TlCu3O4 (P4/mmm)
functional: r²SCAN+U+rVV10
maximum atomic magnetic moment μ_max: 0.62 μB
spontaneous magnetization: 0.00 T
magnitude of the spin polarisation P at the Fermi energy: 0.00 %
energetic preference for ferromagnetism over the lowest-lying alternative ordering: -189 meV per magnetic atom